Simulation summary

compound	space group	functional	width of the hyperbolic energy window [eV]	metric chroma (C*)	L* value	a* (+ red, − green)	CIELAB b*	minimum principal-axis plasma energy ħω_p,min [eV]
NiTa₈C₄S₈	R3̄m	DFT-r2SCAN	0.75	8	62.2	-4	-6	1.09